Calculated properties

According to LDA, trigonal ordered Mg0.5Zn0.5O in P3m1 (+1% equibiaxial strain in (0001)) has a unit-cell parameter a of 3.264 Å, a c-axis length of 5.004 Å, a density of 4.378 g cm⁻³, an average nearest-neighbor distance of 1.958 Å, a shortest center-to-vertex distance in the Zn coordination polyhedron of 1.964 Å and a d_max from Zn to its first coordination shell of 1.965 Å.